Relaxed structures from a DFT study of the etch step (*Ge)(*GeH)2Ge(OH) + H2O(g) + NH3(g) → (*Ge)(*GeH)Ge(OH)2 + *GeH2 + NH3(g) (H2O breaking the Ge-Ge chain bond, with NH3 as the proton's relay) on Ge(110), with one H on each top Ge atom

They can include metastable forms, forms that only their symmetry keeps from distorting, and reference structures, such as a clean host or a free molecule. Many lattices were held, and may come from another functional. Learned potentials proposed many of the starting structures, and made any amorphous part.

A slab (60 Ge, 29 H, 1 N and 2 O atoms), relaxed in r2SCAN+rVV10 with the first 24 atoms held:
92
Lattice="11.9997 0 0 0 11.3135 0 0 0 27.5" pbc="T T F"
H 2 0.518 6
H 6 0.518 6
H 10 0.518 6
H 0 3.724 6
H 4 3.724 6
H 8 3.724 6
H 2 6.175 6
H 6 6.175 6
H 10 6.175 6
H 0 9.381 6
H 4 9.381 6
H 8 9.381 6
Ge 2 1.414 7.253
Ge 6 1.414 7.253
Ge 10 1.414 7.253
Ge 0 2.828 7.253
Ge 4 2.828 7.253
Ge 8 2.828 7.253
Ge 2 7.071 7.253
Ge 6 7.071 7.253
Ge 10 7.071 7.253
Ge 0 8.485 7.253
Ge 4 8.485 7.253
Ge 8 8.485 7.253
Ge 1.999 -0.001 9.235
Ge 9.999 -0.001 9.237
Ge -0.001 4.244 9.235
Ge 3.998 4.245 9.238
Ge 7.998 4.246 9.235
Ge 1.998 5.658 9.24
Ge 5.998 5.658 9.24
Ge 9.999 5.657 9.238
Ge 0 9.9 9.237
Ge 3.997 9.899 9.238
Ge 7.998 9.9 9.237
Ge 5.998 11.311 9.232
Ge 1.999 1.411 11.23
Ge 5.998 1.41 11.225
Ge 9.998 1.41 11.234
Ge 3.999 2.828 11.234
Ge 7.998 2.828 11.228
Ge 11.998 2.828 11.229
Ge 1.998 7.064 11.241
Ge 5.995 7.068 11.239
Ge 9.998 7.071 11.231
Ge 3.994 8.484 11.235
Ge 7.997 8.485 11.235
Ge 11.998 8.486 11.233
Ge 4 4.228 13.245
Ge 7.998 4.247 13.222
Ge 11.995 4.244 13.225
Ge 2 5.652 13.244
Ge 5.994 5.658 13.243
Ge 9.998 5.661 13.228
Ge 3.997 9.888 13.24
Ge 7.994 9.89 13.239
Ge 11.994 9.891 13.237
Ge 1.997 11.304 13.222
Ge 5.995 11.304 13.216
Ge 9.993 11.308 13.231
Ge 1.976 1.428 15.191
Ge 6.016 1.41 15.201
Ge 9.99 1.423 15.21
Ge 3.996 2.788 15.228
Ge 8.001 2.819 15.198
Ge 11.982 2.818 15.201
Ge 2.002 7.083 15.221
Ge 6.001 7.089 15.223
Ge 9.992 7.08 15.211
Ge 3.999 8.476 15.231
Ge 8 8.477 15.229
Ge 11.996 8.462 15.216
H 1.924 0.504 16.44
H 9.999 0.526 16.472
H 3.978 3.7 16.476
H 7.991 3.708 16.462
H 11.995 3.716 16.463
H 1.992 6.176 16.479
H 6.002 6.169 16.474
H 10.001 6.164 16.462
H 3.992 9.386 16.483
H 8.011 9.379 16.482
H 11.995 9.372 16.471
O 6.194 0.344 16.632
H 5.353 0.275 17.144
H 3.199 0.765 17.98
O 4.072 0.531 18.311
H 6.499 2.066 18.308
H 5.741 3.51 18.418
H 4.498 1.373 18.618
N 5.817 2.595 18.85
H 6.205 2.732 19.777

A slab (60 Ge, 29 H, 1 N and 2 O atoms), relaxed in r2SCAN+rVV10 with the first 24 atoms held:
92
Lattice="11.9997 0 0 0 11.3135 0 0 0 27.5" pbc="T T F"
H 2 0.518 6
H 6 0.518 6
H 10 0.518 6
H 0 3.724 6
H 4 3.724 6
H 8 3.724 6
H 2 6.175 6
H 6 6.175 6
H 10 6.175 6
H 0 9.381 6
H 4 9.381 6
H 8 9.381 6
Ge 2 1.414 7.253
Ge 6 1.414 7.253
Ge 10 1.414 7.253
Ge 0 2.828 7.253
Ge 4 2.828 7.253
Ge 8 2.828 7.253
Ge 2 7.071 7.253
Ge 6 7.071 7.253
Ge 10 7.071 7.253
Ge 0 8.485 7.253
Ge 4 8.485 7.253
Ge 8 8.485 7.253
Ge 9.99 0.006 9.238
Ge 0.001 4.238 9.232
Ge 4.006 4.24 9.238
Ge 7.996 4.239 9.244
Ge 2 5.657 9.236
Ge 6.002 5.66 9.237
Ge 10.001 5.652 9.233
Ge 4.005 9.905 9.233
Ge 7.999 9.899 9.247
Ge 11.984 9.911 9.227
Ge 1.998 11.3 9.226
Ge 6.001 0.003 9.255
Ge 2 1.387 11.221
Ge 0.003 2.803 11.212
Ge 3.991 2.807 11.224
Ge 7.998 2.812 11.239
Ge 1.98 7.127 11.19
Ge 6.013 7.084 11.223
Ge 10 7.063 11.226
Ge 4.007 8.497 11.227
Ge 11.979 8.52 11.227
Ge 6.005 1.396 11.285
Ge 9.993 1.394 11.252
Ge 8.015 8.493 11.254
Ge 3.942 4.321 13.127
Ge 0.026 4.246 13.168
Ge 7.967 4.207 13.239
Ge 5.983 5.645 13.188
Ge 9.999 5.594 13.18
Ge 1.963 5.733 13.164
Ge 11.997 9.923 13.242
Ge 2.03 11.311 13.237
Ge 9.996 0.017 13.285
Ge 8.029 9.846 13.308
Ge 4.007 9.865 13.26
Ge 6.012 11.261 13.289
Ge 2.029 1.486 15.172
Ge 10.054 1.486 15.242
Ge 0.032 2.864 15.157
Ge 5.979 6.99 15.202
Ge 10.05 6.971 15.162
Ge 1.973 7.093 15.193
Ge 8.029 8.293 15.225
Ge 4.007 8.423 15.229
Ge 11.974 8.463 15.189
Ge 8.039 2.872 15.29
Ge 3.708 3.246 15.261
Ge 6.468 0.988 15.495
H 5.111 2.917 15.778
H 3.15 4.265 16.264
O 7.691 11.271 16.316
H 0.088 3.775 16.409
H 5.947 6.045 16.428
H 10.112 6.069 16.421
H 1.912 6.176 16.436
H 2.079 0.625 16.465
H 10.209 0.64 16.519
H 4.321 0.822 16.49
H 8.055 3.811 16.505
H 4.023 9.325 16.487
H 11.928 9.337 16.467
H 8.11 8.947 16.618
O 5.227 0.625 16.759
H 7.227 10.637 16.876
H 5.758 2.159 18.256
N 6.14 3.06 18.535
H 7.07 2.881 18.9
H 5.584 3.389 19.317

A slab (60 Ge, 29 H, 1 N and 2 O atoms), relaxed in r2SCAN+rVV10 with the first 24 atoms held:
92
Lattice="11.9997 0 0 0 11.3135 0 0 0 27.5" pbc="T T F"
H 2 0.518 6
H 6 0.518 6
H 10 0.518 6
H 0 3.724 6
H 4 3.724 6
H 8 3.724 6
H 2 6.175 6
H 6 6.175 6
H 10 6.175 6
H 0 9.381 6
H 4 9.381 6
H 8 9.381 6
Ge 2 1.414 7.253
Ge 6 1.414 7.253
Ge 10 1.414 7.253
Ge 0 2.828 7.253
Ge 4 2.828 7.253
Ge 8 2.828 7.253
Ge 2 7.071 7.253
Ge 6 7.071 7.253
Ge 10 7.071 7.253
Ge 0 8.485 7.253
Ge 4 8.485 7.253
Ge 8 8.485 7.253
Ge 2 0 9.238
Ge 9.999 0 9.238
Ge 3.997 4.245 9.235
Ge 7.997 4.245 9.236
Ge 11.996 4.245 9.236
Ge 1.997 5.658 9.238
Ge 5.997 5.658 9.239
Ge 9.997 5.658 9.238
Ge -0.001 9.902 9.237
Ge 3.999 9.899 9.239
Ge 8.002 9.899 9.238
Ge 6.001 11.31 9.232
Ge 2.001 1.411 11.237
Ge 6.002 1.409 11.224
Ge 9.999 1.411 11.236
Ge -0.001 2.828 11.231
Ge 4.002 2.827 11.226
Ge 7.999 2.83 11.232
Ge 1.998 7.07 11.234
Ge 5.999 7.07 11.236
Ge 9.998 7.068 11.235
Ge 3.998 8.488 11.24
Ge 8 8.488 11.237
Ge 11.997 8.487 11.233
Ge 4.001 4.241 13.221
Ge 7.998 4.239 13.236
Ge 11.997 4.237 13.231
Ge 1.998 5.653 13.229
Ge 6 5.661 13.238
Ge 10 5.656 13.233
Ge 4.002 9.893 13.247
Ge 7.997 9.894 13.241
Ge 11.995 9.892 13.238
Ge 1.999 11.305 13.234
Ge 5.999 11.311 13.218
Ge 9.996 11.312 13.236
Ge 1.991 1.428 15.208
Ge 5.985 1.405 15.205
Ge 9.994 1.421 15.22
Ge 3.988 2.815 15.2
Ge 7.993 2.804 15.214
Ge 11.99 2.812 15.212
Ge 2.005 7.075 15.21
Ge 6 7.095 15.217
Ge 9.993 7.081 15.215
Ge 0.001 8.459 15.215
Ge 3.995 8.475 15.235
Ge 8.002 8.481 15.232
H 3.954 3.742 16.434
O 6 0.22 16.54
H 1.997 0.532 16.478
H 10.004 0.514 16.475
H 8.021 3.719 16.465
H 11.996 3.717 16.47
H 1.997 6.161 16.464
H 6.003 6.173 16.469
H 10.001 6.167 16.468
H 0.013 9.365 16.473
H 3.976 9.37 16.495
H 8.012 9.382 16.486
H 5.469 0.558 17.303
H 6.345 3.895 17.947
H 3.579 1.378 18.274
O 4.506 1.318 18.524
H 4.833 2.253 18.611
H 5.046 4.652 18.562
N 5.656 3.851 18.693
H 6.156 3.999 19.563

A slab (60 Ge, 29 H, 1 N and 2 O atoms), relaxed in r2SCAN+rVV10 with the first 24 atoms held:
92
Lattice="11.9997 0 0 0 11.3135 0 0 0 27.5" pbc="T T F"
H 2 0.518 6
H 6 0.518 6
H 10 0.518 6
H 0 3.724 6
H 4 3.724 6
H 8 3.724 6
H 2 6.175 6
H 6 6.175 6
H 10 6.175 6
H 0 9.381 6
H 4 9.381 6
H 8 9.381 6
Ge 2 1.414 7.253
Ge 6 1.414 7.253
Ge 10 1.414 7.253
Ge 0 2.828 7.253
Ge 4 2.828 7.253
Ge 8 2.828 7.253
Ge 2 7.071 7.253
Ge 6 7.071 7.253
Ge 10 7.071 7.253
Ge 0 8.485 7.253
Ge 4 8.485 7.253
Ge 8 8.485 7.253
Ge 2.002 0.002 9.239
Ge -0.001 4.244 9.235
Ge 3.998 4.245 9.237
Ge 7.999 4.247 9.236
Ge 1.998 5.657 9.238
Ge 5.997 5.658 9.239
Ge 10.002 5.658 9.239
Ge 0.004 9.901 9.237
Ge 3.998 9.898 9.239
Ge 8.002 9.899 9.236
Ge 6 11.309 9.232
Ge 10.002 11.312 9.238
Ge 2 1.408 11.239
Ge 6 1.414 11.22
Ge 10.002 1.411 11.232
Ge 0.002 2.828 11.23
Ge 3.998 2.828 11.233
Ge 8.002 2.829 11.229
Ge 1.999 7.06 11.239
Ge 5.993 7.066 11.238
Ge 10.007 7.069 11.236
Ge 0.006 8.49 11.237
Ge 3.993 8.485 11.239
Ge 8 8.476 11.226
Ge 0.003 4.223 13.241
Ge 4 4.223 13.245
Ge 8.003 4.245 13.226
Ge 1.999 5.645 13.239
Ge 5.995 5.65 13.236
Ge 10.009 5.653 13.233
Ge 0.014 9.905 13.236
Ge 3.983 9.897 13.24
Ge 8.006 9.895 13.216
Ge 5.996 11.292 13.201
Ge 10.006 11.312 13.23
Ge 2.002 0.03 13.26
Ge 5.999 1.442 15.152
Ge 10.01 1.423 15.21
Ge 0.004 2.817 15.239
Ge 3.996 2.817 15.248
Ge 8.015 2.813 15.203
Ge 1.998 7.069 15.22
Ge 5.988 7.084 15.213
Ge 10.007 7.08 15.214
Ge 0.006 8.468 15.21
Ge 3.987 8.472 15.223
Ge 7.997 8.459 15.191
Ge 2 1.43 15.276
H 2.002 0.452 16.47
H 9.989 0.511 16.465
H 4.071 3.738 16.477
H 7.995 3.702 16.464
H 11.94 3.751 16.467
H 1.995 6.162 16.476
H 6.006 6.187 16.478
H 9.999 6.179 16.476
H 3.987 9.37 16.485
H 7.996 9.381 16.45
H 11.992 9.368 16.471
O 5.938 0.388 16.643
H 6.623 11.021 16.62
O 2.032 2.841 18.103
H 4.704 0.796 18.166
H 2.743 2.223 18.416
H 1.253 2.611 18.615
N 4.148 1.187 18.929
H 3.888 0.415 19.535
H 4.775 1.778 19.466

A slab (60 Ge, 29 H, 1 N and 2 O atoms), relaxed in r2SCAN+rVV10 with the first 24 atoms held:
92
Lattice="11.9997 0 0 0 11.3135 0 0 0 27.5" pbc="T T F"
H 2 0.518 6
H 6 0.518 6
H 10 0.518 6
H 0 3.724 6
H 4 3.724 6
H 8 3.724 6
H 2 6.175 6
H 6 6.175 6
H 10 6.175 6
H 0 9.381 6
H 4 9.381 6
H 8 9.381 6
Ge 2 1.414 7.253
Ge 6 1.414 7.253
Ge 10 1.414 7.253
Ge 0 2.828 7.253
Ge 4 2.828 7.253
Ge 8 2.828 7.253
Ge 2 7.071 7.253
Ge 6 7.071 7.253
Ge 10 7.071 7.253
Ge 0 8.485 7.253
Ge 4 8.485 7.253
Ge 8 8.485 7.253
Ge 2.001 0.002 9.238
Ge 10.003 -0.001 9.238
Ge 3.997 4.244 9.238
Ge 7.998 4.245 9.234
Ge 11.998 4.245 9.236
Ge 1.998 5.658 9.239
Ge 5.997 5.656 9.238
Ge 9.998 5.658 9.238
Ge 0.004 9.901 9.236
Ge 3.999 9.901 9.236
Ge 8.003 9.9 9.235
Ge 6.001 11.31 9.233
Ge 2.002 1.411 11.237
Ge 6.002 1.415 11.222
Ge 10.001 1.411 11.234
Ge 0.001 2.83 11.232
Ge 4.001 2.83 11.236
Ge 8.003 2.831 11.227
Ge 2.003 7.063 11.24
Ge 5.998 7.064 11.236
Ge 10.003 7.069 11.234
Ge 0.004 8.486 11.233
Ge 4 8.486 11.232
Ge 7.999 8.481 11.227
Ge 0.001 4.236 13.236
Ge 4.01 4.226 13.248
Ge 8.002 4.243 13.223
Ge 2.007 5.646 13.239
Ge 6.001 5.657 13.237
Ge 10.003 5.658 13.233
Ge 0.003 9.895 13.233
Ge 4 9.892 13.236
Ge 8.002 9.896 13.223
Ge 2.003 11.312 13.235
Ge 5.999 11.309 13.214
Ge 10.001 11.31 13.232
Ge 2.005 1.416 15.221
Ge 6.007 1.447 15.181
Ge 9.995 1.429 15.207
Ge 0.004 2.803 15.213
Ge 3.993 2.815 15.248
Ge 8.015 2.837 15.213
Ge 2.006 7.078 15.215
Ge 5.994 7.064 15.231
Ge 10.004 7.083 15.218
Ge 0.006 8.466 15.211
Ge 4.005 8.467 15.217
Ge 7.99 8.455 15.195
H 7.992 9.383 16.45
H 1.986 0.505 16.473
H 9.987 0.525 16.47
H 4.006 3.717 16.492
H 8.026 3.746 16.453
H 11.995 3.705 16.473
H 2.002 6.175 16.475
H 6.012 6.154 16.479
H 9.996 6.18 16.476
H 0.008 9.372 16.469
H 3.997 9.375 16.471
H 6.519 10.873 16.477
O 6.003 0.36 16.648
H 6.926 1.263 18.195
O 6.155 4.367 18.25
H 6.572 3.517 18.539
H 8.348 1.897 18.718
N 7.347 1.892 18.882
H 5.604 4.633 18.991
H 7.201 1.479 19.797

A slab (60 Ge, 29 H, 1 N and 2 O atoms), relaxed in r2SCAN+rVV10 with the first 24 atoms held:
92
Lattice="11.9997 0 0 0 11.3135 0 0 0 27.5" pbc="T T F"
H 2 0.518 6
H 6 0.518 6
H 10 0.518 6
H 0 3.724 6
H 4 3.724 6
H 8 3.724 6
H 2 6.175 6
H 6 6.175 6
H 10 6.175 6
H 0 9.381 6
H 4 9.381 6
H 8 9.381 6
Ge 2 1.414 7.253
Ge 6 1.414 7.253
Ge 10 1.414 7.253
Ge 0 2.828 7.253
Ge 4 2.828 7.253
Ge 8 2.828 7.253
Ge 2 7.071 7.253
Ge 6 7.071 7.253
Ge 10 7.071 7.253
Ge 0 8.485 7.253
Ge 4 8.485 7.253
Ge 8 8.485 7.253
Ge 2.002 0.001 9.238
Ge 10 0 9.238
Ge 3.998 4.245 9.236
Ge 7.999 4.246 9.236
Ge 11.998 4.244 9.236
Ge 1.998 5.657 9.238
Ge 5.998 5.657 9.239
Ge 9.999 5.657 9.237
Ge 0.002 9.902 9.236
Ge 4 9.899 9.238
Ge 8.002 9.899 9.237
Ge 6.002 11.309 9.231
Ge 2.002 1.41 11.236
Ge 6.002 1.411 11.221
Ge 10 1.41 11.236
Ge 0 2.827 11.23
Ge 4.003 2.828 11.229
Ge 8 2.829 11.231
Ge 1.999 7.068 11.234
Ge 5.999 7.069 11.237
Ge 10 7.068 11.232
Ge 0 8.487 11.231
Ge 3.999 8.486 11.237
Ge 8.001 8.486 11.235
Ge -0.001 4.238 13.229
Ge 4.001 4.237 13.229
Ge 7.998 4.238 13.235
Ge 1.999 5.652 13.231
Ge 5.999 5.658 13.239
Ge 10 5.653 13.228
Ge 0 9.893 13.236
Ge 4.003 9.895 13.242
Ge 7.998 9.892 13.239
Ge 2.001 11.308 13.233
Ge 6.002 11.311 13.213
Ge 9.997 11.308 13.233
Ge 1.993 1.428 15.209
Ge 5.99 1.403 15.203
Ge 9.997 1.418 15.215
Ge 3.992 2.812 15.21
Ge 7.997 2.801 15.21
Ge 11.991 2.81 15.207
Ge 2.006 7.078 15.209
Ge 5.999 7.093 15.218
Ge 9.995 7.078 15.205
Ge 0 8.457 15.21
Ge 3.997 8.479 15.23
Ge 8.003 8.477 15.228
H 3.962 3.734 16.449
O 6.008 0.215 16.536
H 1.992 0.529 16.476
H 10.007 0.515 16.473
H 8.025 3.715 16.463
H 11.994 3.715 16.466
H 1.998 6.169 16.467
H 6 6.176 16.474
H 10.011 6.165 16.458
H 3.978 9.375 16.488
H 8.019 9.376 16.483
H 11.995 9.36 16.469
H 5.532 0.579 17.321
H 6.432 4.008 17.98
H 3.707 1.451 18.428
O 4.655 1.397 18.581
H 5.111 4.73 18.589
H 4.975 2.336 18.653
N 5.742 3.947 18.724
H 6.234 4.109 19.597

A slab (60 Ge, 26 H and 2 O atoms), relaxed in r2SCAN+rVV10 with the first 24 atoms held:
88
Lattice="11.9997 0 0 0 11.3135 0 0 0 27.5" pbc="T T F"
H 2 0.518 6
H 6 0.518 6
H 10 0.518 6
H 0 3.724 6
H 4 3.724 6
H 8 3.724 6
H 2 6.175 6
H 6 6.175 6
H 10 6.175 6
H 0 9.381 6
H 4 9.381 6
H 8 9.381 6
Ge 2 1.414 7.253
Ge 6 1.414 7.253
Ge 10 1.414 7.253
Ge 0 2.828 7.253
Ge 4 2.828 7.253
Ge 8 2.828 7.253
Ge 2 7.071 7.253
Ge 6 7.071 7.253
Ge 10 7.071 7.253
Ge 0 8.485 7.253
Ge 4 8.485 7.253
Ge 8 8.485 7.253
Ge 2.011 0.008 9.237
Ge 4.001 4.231 9.25
Ge 7.989 4.235 9.234
Ge 11.993 4.238 9.231
Ge 1.996 5.644 9.228
Ge 5.994 5.658 9.237
Ge 9.994 5.657 9.235
Ge 0.018 9.915 9.224
Ge 4.005 9.905 9.242
Ge 7.992 9.907 9.234
Ge 10.001 11.302 9.229
Ge 6.003 0.015 9.27
Ge 9.995 1.389 11.226
Ge 8.008 2.819 11.228
Ge 11.992 2.804 11.21
Ge 1.994 7.054 11.218
Ge 5.984 7.081 11.224
Ge 10.021 7.145 11.176
Ge 0.024 8.523 11.221
Ge 3.976 8.482 11.234
Ge 7.985 8.504 11.233
Ge 1.999 1.39 11.255
Ge 5.995 1.394 11.324
Ge 3.998 2.806 11.251
Ge 8.12 4.366 13.105
Ge 10.08 5.765 13.149
Ge 9.973 0 13.246
Ge 4.038 4.205 13.249
Ge 11.987 4.243 13.171
Ge 2.01 5.596 13.183
Ge 6.038 5.631 13.183
Ge 11.987 9.904 13.248
Ge 1.983 0.009 13.287
Ge 3.946 9.834 13.278
Ge 7.985 9.879 13.266
Ge 5.95 11.24 13.337
H 6.807 2.358 14.701
Ge 8.139 3.028 15.089
Ge 1.91 1.478 15.248
Ge 9.963 1.463 15.199
Ge 11.936 2.864 15.161
Ge 1.938 6.965 15.174
Ge 6.027 6.996 15.183
Ge 10.015 7.076 15.202
Ge 3.965 8.276 15.184
Ge 7.995 8.429 15.226
Ge 0.013 8.453 15.212
Ge 3.917 2.857 15.29
Ge 5.51 1.021 15.532
H 7.911 3.827 16.374
H 11.92 3.79 16.404
H 1.907 6.058 16.428
H 6.037 6.076 16.429
H 10.029 6.101 16.405
O 4.369 0.056 16.549
H 1.774 0.614 16.515
H 9.924 0.626 16.494
H 3.907 3.8 16.509
H 0.072 9.338 16.482
H 7.969 9.324 16.49
H 3.914 8.963 16.575
H 4.575 10.427 16.614
O 6.917 0.996 16.672
H 6.6 0.599 17.493

A slab (60 Ge, 26 H and 2 O atoms), relaxed in r2SCAN+rVV10 with the first 24 atoms held:
88
Lattice="11.9997 0 0 0 11.3135 0 0 0 27.5" pbc="T T F"
H 2 0.518 6
H 6 0.518 6
H 10 0.518 6
H 0 3.724 6
H 4 3.724 6
H 8 3.724 6
H 2 6.175 6
H 6 6.175 6
H 10 6.175 6
H 0 9.381 6
H 4 9.381 6
H 8 9.381 6
Ge 2 1.414 7.253
Ge 6 1.414 7.253
Ge 10 1.414 7.253
Ge 0 2.828 7.253
Ge 4 2.828 7.253
Ge 8 2.828 7.253
Ge 2 7.071 7.253
Ge 6 7.071 7.253
Ge 10 7.071 7.253
Ge 0 8.485 7.253
Ge 4 8.485 7.253
Ge 8 8.485 7.253
Ge 9.992 0.006 9.238
Ge 4.005 4.242 9.236
Ge 7.998 4.236 9.247
Ge 11.998 4.239 9.231
Ge 1.997 5.657 9.235
Ge 6.004 5.659 9.236
Ge 9.999 5.654 9.234
Ge 4.008 9.904 9.233
Ge 8.001 9.899 9.247
Ge 11.986 9.909 9.228
Ge 2 11.299 9.227
Ge 6.003 0.004 9.255
Ge 2.002 1.39 11.22
Ge 0.005 2.805 11.211
Ge 3.995 2.806 11.219
Ge 8.001 2.81 11.244
Ge 1.981 7.126 11.189
Ge 6.013 7.085 11.221
Ge 9.998 7.065 11.226
Ge 4.006 8.497 11.227
Ge 11.98 8.52 11.23
Ge 6.007 1.394 11.285
Ge 9.996 1.392 11.255
Ge 8.015 8.497 11.258
Ge 3.945 4.318 13.124
Ge 2.029 0.002 13.238
Ge 0.026 4.247 13.167
Ge 7.969 4.21 13.243
Ge 5.983 5.644 13.186
Ge 10.001 5.598 13.18
Ge 1.966 5.733 13.164
Ge 11.998 9.927 13.245
Ge 9.993 0.015 13.288
Ge 8.025 9.847 13.315
Ge 4.006 9.869 13.256
Ge 6.008 11.265 13.293
Ge 2.026 1.486 15.178
Ge 10.056 1.481 15.249
Ge 0.029 2.866 15.157
Ge 5.976 7.001 15.192
Ge 10.049 6.974 15.162
Ge 1.975 7.098 15.19
Ge 8.029 8.296 15.233
Ge 4.005 8.432 15.225
Ge 11.974 8.465 15.19
Ge 8.036 2.86 15.289
Ge 3.696 3.254 15.265
Ge 6.464 0.98 15.506
H 5.093 2.936 15.815
H 3.121 4.281 16.25
O 7.702 11.248 16.28
H 0.082 3.786 16.402
H 5.934 6.06 16.423
H 10.114 6.066 16.415
H 1.922 6.183 16.435
H 2.073 0.629 16.473
H 10.219 0.631 16.522
H 8.035 3.79 16.517
H 4.025 9.332 16.483
H 11.931 9.338 16.468
H 4.354 0.903 16.576
H 8.103 8.937 16.631
O 5.256 0.634 16.789
H 7.257 10.683 16.925

A slab (60 Ge, 29 H, 1 N and 2 O atoms), relaxed in r2SCAN+rVV10 with the first 24 atoms held:
92
Lattice="11.9997 0 0 0 11.3135 0 0 0 27.5" pbc="T T F"
H 2 0.518 6
H 6 0.518 6
H 10 0.518 6
H 0 3.724 6
H 4 3.724 6
H 8 3.724 6
H 2 6.175 6
H 6 6.175 6
H 10 6.175 6
H 0 9.381 6
H 4 9.381 6
H 8 9.381 6
Ge 2 1.414 7.253
Ge 6 1.414 7.253
Ge 10 1.414 7.253
Ge 0 2.828 7.253
Ge 4 2.828 7.253
Ge 8 2.828 7.253
Ge 2 7.071 7.253
Ge 6 7.071 7.253
Ge 10 7.071 7.253
Ge 0 8.485 7.253
Ge 4 8.485 7.253
Ge 8 8.485 7.253
Ge 2.002 0 9.237
Ge 6 -0.001 9.235
Ge 9.998 0.001 9.238
Ge 3.996 4.244 9.239
Ge 7.994 4.243 9.237
Ge 11.997 4.244 9.234
Ge 1.997 5.657 9.237
Ge 5.996 5.657 9.241
Ge 9.996 5.655 9.236
Ge 0 9.902 9.236
Ge 4.001 9.899 9.236
Ge 8 9.9 9.235
Ge 2.003 1.413 11.232
Ge 6 1.411 11.232
Ge 9.996 1.415 11.234
Ge 0 2.826 11.225
Ge 4.003 2.832 11.239
Ge 7.995 2.834 11.237
Ge 2 7.066 11.234
Ge 5.997 7.064 11.245
Ge 9.997 7.066 11.231
Ge 3.998 8.485 11.232
Ge 7.997 8.483 11.227
Ge 11.998 8.483 11.229
Ge 9.998 0.001 13.23
Ge 0.001 4.238 13.22
Ge 4.007 4.24 13.246
Ge 7.992 4.244 13.242
Ge 10.001 5.648 13.224
Ge 2.001 5.652 13.232
Ge 3.999 9.888 13.236
Ge 8.002 9.894 13.223
Ge 11.997 9.894 13.229
Ge 2 11.305 13.223
Ge 5.999 11.304 13.225
Ge 5.999 5.678 13.269
Ge 1.981 1.424 15.195
Ge 5.997 1.415 15.21
Ge 9.993 1.423 15.214
Ge 3.986 2.803 15.226
Ge 7.999 2.813 15.221
Ge 11.987 2.816 15.199
Ge 2.004 7.077 15.209
Ge 10.008 7.069 15.2
Ge 0.003 8.461 15.204
Ge 3.987 8.484 15.23
Ge 8.025 8.475 15.205
Ge 6.003 7.119 15.257
H 1.936 0.505 16.446
H 8.114 9.408 16.437
H 10.009 0.519 16.472
H 0.002 3.716 16.461
H 3.974 3.699 16.483
H 8.008 3.711 16.476
H 1.991 6.169 16.466
H 6.008 6.204 16.505
H 10.01 6.164 16.459
H 3.919 9.41 16.465
H 11.996 9.363 16.465
O 6.037 0.321 16.637
H 5.304 0.529 17.29
H 6.181 10.008 17.567
O 5.983 9.332 18.244
H 3.183 0.24 18.254
N 4.134 0.404 18.565
H 6.839 9.117 18.624
H 4.496 10.842 18.937
H 4.101 1.082 19.318
